Simulation summary

Q: What does HSE06 give for a pair made of a germanium substitutional on silicon and an arsenic substitutional on silicon (Ge_Si–As_Si) in 4H-SiC?
A: The complex binding energy (positive if bound) for E_F at the VBM is 0.00 eV, the complex binding energy (positive if bound) for E_F at midgap is 0.00 eV, the complex binding energy (positive if bound) for E_F at the CBM is 0.00 eV and the complex binding energy (positive if bound) for neutral defects is 0.00 eV.

Q: What does HSE06 give for a pair made of a scandium substitutional on zirconium and a carbon substitutional on oxygen (Sc_Zr–C_O) in baddeleyite (ZrO2) (remark: C_O(+6) may not be converged; the host may rearrange around Sc_Zr(+1))?
A: The complex binding energy (positive if bound) for Fermi level at the host's own trapped hole's level is 1.13 eV.